First-principles data

Q: What does WC give for an ultrathin sheet of niobium tungsten telluride NbWTe4?
A: The density of states N(E) averaged over approximately EF ± 0.2 eV is 0.668 states/eV per atom.